Simulation summary

monoclinic hafnium oxide [#14], V_O–H_i complex, O site, CN = 4 (Hf), d_avg = 2.20 Å, M = 0 μB (q = -1), 1 μB (q = -2); r2SCAN meta-GGA; offset ΔQ of the potential energy curve minima for charge states -1 and -2 2.09 amu^½ Å; peak atomic displacement for the -1/-2 charge-state pair 0.10 Å
near-interface V_O, monoclinic ZrO2(001) on amorphous SiO2, 0.6 Å from interface 2 in a-SiO2, coordinated by 1 Si and 1 Zr; TASK (remark: one site in one model; the same calculation in HSE06 missed its lab check); disproportionation energy U_eff for 2 D^q → D^(q+1) + D^(q−1), q = 0 1.61 eV; disproportionation energy U_eff for 2 D^q → D^(q+1) + D^(q−1), q = -1 0.68 eV
amorphous InGaZnO4 of low density (4.75 g/cm³), O atom (neighbours Zn at 1.86 Å (which has 3 O), Ga at 1.93 Å (4 O), Ga at 1.98 Å (5 O); 3.73 Å from the defect) at an O vacancy (charge +2; the missing O was bonded to 2 In and 1 Zn; nearest metals In at 2.5 Å, Zn at 2.6 Å, In at 2.7 Å, Ga at 3.3 Å and Ga at 3.6 Å), 1 eV broadening, energy scale calibrated to ZnO's measured peak; r2SCAN with a full core hole (remark: such values missed their lab check; a learned potential made the glass; the structure isn't a minimum in HSE06; includes a lasting rearrangement of the glass); O K-edge onset energy (σ = 0.25 Mb) 531.80 eV; intensity-weighted mean energy of the O K-edge absorption (528–548 eV) 538.57 eV; O K-edge NEXAFS peak position (1st of 3) 534.5 eV; position of the 2nd of 3 oxygen K-edge absorption peaks 541.1 eV; position of the 3rd of 3 oxygen K-edge X-ray absorption peaks 543.3 eV
reaction Rh(MeCp)(chd)* → Rh(MeCp)* + chd* on Rh(111) precovered with 5.7 NH per nm², 1.57 nm² cell, chd: 1,3-cyclohexadiene; harmonic transition-state theory on rev-vdW-DF2 (remark: this method missed its lab check on clean surfaces' barriers; DFT didn't follow the whole path; may be too fast, as any rise to the separated fragments isn't counted); log10 kf(200 °C) in s⁻¹ -1.4; log10 kf(300 °C) in s⁻¹ 1.2; log10 kf(400 °C) in s⁻¹ 3.0; log10 of the reactive sticking coefficient at 300 °C, neglecting site blocking by the layer -9.3